crystal; system; theory; remark; result
β-Si3N4(0001) with surface densities of 6.0 nm⁻² for NH2 and 6.0 nm⁻² for NH; band of the rock of NH2 bonded to Si (4 modes per cell) at the reacting site before the step N-H* + Hf(MeCp)2Me(OMe) → N-Hf(MeCp)2(OMe)* + CH4, computational cell 1.5 nm² in area; DFT-PBEsol; not checked against measurements; infrared intensity (per cell, field normal to the surface) 2.4 km/mol
clean p(2×2)-reconstructed Si(100) surface with asymmetric dimers; "band of the rock of CH3 bonded to Si (the highest in wavenumber of 3 such; 3 modes per cell) at the reacting site after the step SiMe3(NMe2) → SiMe3* + NMe2*, computational cell 1.2 nm² in area"; DFT-PBEsol; "not checked against measurements; the product may have lower forms; rough, from few k-points"; infrared intensity (per cell, summed over both in-plane directions) 480 km/mol
clean Ge(001)-2×1; "band of the rock of SiH2 bonded to Ge and Si (mixed with the rock of SiH3 bonded to Si; one mode per cell) at the reacting site after the step Si2H6(g) → Si2H5* + H* (at neighbouring atoms of two dimers in one row (bare Ge and bare Ge)), 2.6 nm² cell"; rev-vdW-DF2; "not checked against measurements; the product may have lower forms"; infrared intensity (per cell, field normal to the surface) 0.1 km/mol
a-SiO2 with 4.1 surface OH sites per nm²; "band of the antisymmetric C-H stretch of CH3 bonded to N (mixed with the antisymmetric C-H stretch of CH3 bonded to Si; the higher in wavenumber of 2 such; 2 modes per cell) at the reacting site after the step O-H* + SiMe3(NMe2) → O-SiMe2(NMe2)* + CH4, computational cell 1.5 nm² in area"; r²SCAN+rVV10; "not checked against measurements; one small patch, and a learned potential made the glass; noisy force constants; the product may have lower forms"; infrared intensity (per cell, field normal to the surface) 5.5 km/mol
clean Mo(110) surface; band of the Ti-Cl stretch of Cl bonded to Mo and Ti (one mode per cell) at the reacting site after the step TiCl4 → TiCl3* + Cl*, computational cell 1.1 nm² in area; DFT-PBEsol; "not checked against measurements; the product may have lower forms"; infrared intensity (per cell, field normal to the surface) 2.6 km/mol
clean AlN(10-10); band of the wag of NH2 bonded to Al and N (one mode per cell) at the reacting site after the step N2H4(g) → N2H3* + H* (at two bonded surface atoms (bare Al and bare N)), computational cell 1.2 nm² in area; rev-vdW-DF2; "not checked against measurements; the product may have lower forms"; infrared intensity (per cell, field normal to the surface) 30 km/mol
clean (-111) facet of m-HfO2; "band of the skeletal bend at Hf bonded to three Cl and two O (mixed with the antisymmetric Hf-O stretch of O bonded to three Hf; skeletal bend at Hf bonded to Cl and six O; the higher in wavenumber of 2 such; one mode per cell) at the reacting site after the step HfCl4 → HfCl3* + Cl*, computational cell 1.3 nm² in area"; rev-vdW-DF2; "not checked against measurements; the product may have lower forms; less sure, as it couples to atoms that were held"; infrared intensity (per cell, field normal to the surface) 28 km/mol
α-Al2O3(0001) (hydroxylated, bridging OH: 15.3 nm⁻²); band of the symmetric C-H stretch of CH3 bonded to O (3 modes per cell) at the reacting site after the step O-H* + Hf(OMe)4 → O-Hf(OMe)3* + MeOH, computational cell 1.4 nm² in area; r²SCAN+rVV10; "not checked against measurements; the product may have lower forms"; infrared intensity (per cell, field normal to the surface) 72 km/mol